DFT results

Task: estimate the transition-state theory on optB88-vdW//r2SCAN+rVV10 result for Mo(CO)6 adsorbed on a full inhibitor layer of thiophene (bound by thiophene → C4H3S* + ½ H2; 3.9 per nm²) on clean TiN(100) surface (1.78 nm² cell, gas at 10 Pa) (remark: not checked against measurements; its electronic state is in doubt; with estimated vibrations).
Answer: log10 of the equilibrium fractional coverage by the intact molecule, ignoring reactions (250 °C) -6.9

Q: What does optB88-vdW//r2SCAN+rVV10 give for the reaction Mo(PhEt)2 → Mo(PhEt)* + PhEt (Mo(PhEt)2 = bis(ethylbenzene)molybdenum) on SiO₂ (amorphous, Si-CH₃ surface density 4.1/nm²) (1.45 nm² cell) (remark: not checked against measurements; may include the release of crowding strain; one patch of a glass that a learned potential made; the slab may have a lower form)?
A: The reaction energy (from the separated reactants to the separated products) is 2.02 eV.

Q: What does transition-state theory on rev-vdW-DF2//r2SCAN+rVV10 give for tricarbonyl(trimethylenemethane)ruthenium adsorbed on a full inhibitor layer of aniline (bound by aniline → C6H6N* + ½ H2; 2.7 per nm²), less one molecule per cell, on clean W(110) surface (1.48 nm² cell, gas at 10 Pa) (remark: not checked against measurements; with estimated vibrations)?
A: The log10 of the equilibrium fractional coverage by the intact molecule, ignoring reactions (250 °C) is 0.0.

Q: What does r2SCAN+rVV10 give for H2 adsorbed on a full inhibitor layer of butanoic acid (bound by nPrCOOH → C4H7O2* + ½ H2; 6.1 per nm²) on clean Cu(111) surface (1.48 nm² cell)?
A: The shortest distance from the molecule's H to the surface's Cu is 1.90 Å, the elongation of the molecule's most stretched H-H bond on adsorption is 4 % and the net Bader charge of the adsorbed molecule is 0.04 e.

Q: What does optB88-vdW//r2SCAN+rVV10 give for bis(cyclopentadienyl)cobalt adsorbed on a full inhibitor layer of acetic acid (bound by AcOH → C2H3O2* + ½ H2; 6.8 per nm²), less one molecule per cell, on clean Co(0001) surface (1.47 nm² cell) (remark: not checked against measurements; its electronic state is in doubt; the inhibitors move aside, over an unknown barrier)?
A: The molecular adsorption energy (negative if bound) is -0.91 eV.

Task: estimate the transition-state theory on HSE06-D3(BJ)//r2SCAN+rVV10 result for RuO4 adsorbed on chlorinated (-111) face of monoclinic-phase HfO₂ with 2.3 singly coordinated and 6.9 bridging Cl ligands per nm² (1.31 nm² cell, gas at 10 Pa) (remark: not checked against measurements; includes the strain of a crowded layer).
Answer: log10 of the equilibrium fractional coverage by the intact molecule, ignoring reactions (250 °C) -7.4

Task: estimate the transition-state theory on rev-vdW-DF2//r2SCAN+rVV10 result for the reaction [C8H18O3P]* + HfCl4 → Cl* + [C8H18O3P]HfCl3* at a full inhibitor layer of octylphosphonic acid (bound by OctPO3H2 → PC8H18O3* + ½ H2; 5.7 per nm²) on clean Ru(0001) surface (1.57 nm² cell, gas at 10 Pa) (remark: not checked against measurements; a lower path may exist; from a constrained structure, not a true saddle; the final products' energy is unknown; the top may be a constrained point on the way into the layer; with estimated vibrations).
Answer: log10 of the net rate per site in s⁻¹, ignoring competing reactions (150 °C) -44.0, log10 of the net rate per site in s⁻¹, ignoring competing reactions (250 °C) -35.6 and log10 of the net rate per site in s⁻¹, ignoring competing reactions (350 °C) -29.9

Task: estimate the r2SCAN+rVV10 result for the reaction C6H5* + H2 → C6H6 + H* at a full inhibitor layer of C6H6 (bound by C6H6 → C6H5* + ½ H2; 2.6 per nm²) on clean Mo(110) surface (1.54 nm² cell) (remark: this method missed its lab check on layers' densities and losses; a lower path may exist).
Answer: activation barrier (from the adsorbed state) 0.53 eV, transition-state energy (relative to the separated reactants) 0.44 eV and largest barrier from a minimum on the path itself 1.02 eV

Task: estimate the transition-state theory on optB88-vdW//r2SCAN+rVV10 result for the reaction N-H* + Mn(iPr-amd)2 → N-Mn(iPr-amd)* + HiPr-amd (Mn(iPr-amd)2 = bis(N,N'-diisopropylacetamidinato)manganese) on non-crystalline Si₃N₄ with 4.3 surface NH₂ and 4.3 surface NH per square nanometer (2.33 nm² cell, gas at 10 Pa) (remark: r2SCAN+rVV10 missed its lab check on sticking probabilities; a higher saddle may lie on the way; its edge-sharing tetrahedra may be unusually reactive; one patch of a glass that a learned potential made; the adsorbed molecule has a nearly broken bond; the slab has a lower form).
Answer: log10 of the net rate per site in s⁻¹, ignoring competing reactions (150 °C) 3.1, log10 of the net rate per site in s⁻¹, ignoring competing reactions (250 °C) 2.9, log10 of the net rate per site in s⁻¹, ignoring competing reactions (350 °C) 2.8 and log10 of the net rate per site in s⁻¹, ignoring competing reactions (450 °C) 2.8

Task: estimate the r2SCAN+rVV10 result for H2 adsorbed on product state of O-H* + CoCp2 → O-Co(C₅H₅)* + CpH on a-Al₂O₃ at 7.2 OH nm⁻² (1.11 nm² cell) (remark: not checked against measurements; includes a rearrangement of the surface; its electronic state is in doubt; one patch of a glass that a learned potential made; the precursor's own reaction is doubtful; the slab has a lower form).
Answer: molecular adsorption energy (negative if bound) -0.20 eV

Task: estimate the transition-state theory on r2SCAN+rVV10 result for H2O adsorbed on a full inhibitor layer of ethanol (bound by EtOH + OH* → C2H5O* + H2O; 5.6 per nm²) on model native oxide of Cu: Cu₂O(100), bridging OH coverage 5.6 per nm² (1.43 nm² cell, gas at 10 Pa) (remark: this method missed its lab check on layers' densities and losses).
Answer: log10 of the equilibrium fractional coverage by the intact molecule, ignoring reactions (250 °C) -9.6